First-principles data

Sr₂Ru₄Ge₂AsP (Amm2, no. 38), +2% biaxial strain in the (100) plane
functional: HSE06
remark: without LO-TO splitting
highest phonon wavenumber at q = 0 (without LO–TO splitting): 392 cm^-1

Al2Ge4O11 (P-1)
functional: rVV10
formation energy from the elements: -2.1 eV atom⁻¹